Computed values

r²SCAN+rVV10//rev-vdW-DF2 run on the reaction CH3CH2OH* → CH3CH2O* + H* on Mo(110) precovered with 1.7 PhEt per nm², 1.75 nm² cell, PhEt: ethylbenzene (remark: not checked against measurements; the search may have missed a lower arrangement of the layer) finished: reaction energy (each species adsorbed separately) = -1.73 eV